DFT results

Crystal, System, Method, Remark, Net spin on the atom (in its Voronoi cell) [electrons], Net s spin on the atom (in its PAW sphere) [electrons], Net p spin on the atom (in its PAW sphere) [electrons], Net d spin on the atom (in its PAW sphere) [electrons]
c-silicon, "interstitial niobium, charge +2, spin 3/2, about Td symmetry, nucleus: Si with 4 Si at 2.34 to 2.44 Å and 1 Nb at 2.49 Å, 2.49 Å from the atom with the most spin, mean of 4 alike", HSE06, sensitive to the k-mesh, 0.065, -0.005, -0.008, 0.018